According to r²SCAN, monoclinic P21/c HfO2 doped with 6.25% Si on the cation sites (-3% biaxial strain relative to the polar phase's (001) plane, lowest-energy orientation for this phase, one Hf30Si2O64 SQS cell) (remark: not checked against measurements) has a shortest edge length of the pseudo-cubic unit cell of 4.847 angstrom, a second-longest pseudocubic lattice parameter of 5.139 angstrom and a longest pseudocubic axis of 5.387 angstrom.
At the r²SCAN level, non-polar orthorhombic (Pbcn) HfO2 with Al on 12.5% of the cation sites and compensating vacancies on 3.12% of the O sites (stress-free, one quasi-random Hf28Al4O62 cell) (remark: not checked against measurements) shows a shortest edge length of the pseudo-cubic unit cell of 4.875 angstrom, a second-longest pseudocubic lattice parameter of 5.181 angstrom and a longest pseudocubic axis of 5.652 angstrom.
According to r2SCAN+rVV10, antipolar orthorhombic (Pbca) HfO2 with Sr on 3.12% of the cation sites and compensating vacancies on 1.56% of the O sites (stress-free, one quasi-random Hf31SrO63 cell) (remark: not checked against measurements) has a shortest edge length of the pseudo-cubic unit cell of 4.998 angstrom, a second-longest pseudocubic lattice parameter of 5.076 angstrom and a longest pseudocubic axis of 5.237 angstrom.
According to r2SCAN+rVV10, P42/nmc-phase Hf0.5Zr0.5O2 whose cation sites are 12.5% Lu and whose O sites are 3.12% vacant, the vacancies compensating the dopant (fully relaxed, single Hf14Zr14Lu4O62 SQS) (remark: not checked against measurements) has a shortest edge length of the pseudo-cubic unit cell of 5.095 angstrom, a second-longest pseudocubic lattice parameter of 5.111 angstrom and a longest pseudocubic axis of 5.121 angstrom.